Simulation summary

Formula & Space group & Case & Theory & Remark & Apparent charge-carrier density from the modulus of the mean Hall constant at 295 K [×10²² cm⁻³] & Ratio of Hall mobility to mean free path (in nm) at 295 K [cm2/V·s] \\
\hline
YPtIn & P$\bar{6}$2m, #189 & r2SCAN structure & r2SCAN + Boltzmann transport with a constant mean free path & this method missed its lab check; so anisotropic that a polycrystal's value can lie far from the mean & 1.27 & 3.26 \\